Simulation summary

Task: estimate the vdW-DF-cx result for AlB4N5 (I-4m2) (at 2.5 GPa).
Answer: calculated smallest direct gap 3.679 eV